First-principles data

the reaction IrCp(CO)2* + O* → IrCp(CO)* + CO2* on Ir(211) by optB88-vdW//rev-vdW-DF2 (remark: the same calculation in rev-vdW-DF2 missed its lab check; a pose with a barely broken bond is lower; a lower path, on which other bonds change too, may exist; only an estimate, as no saddle converged) → activation barrier from the separately adsorbed reactants 1.85 eV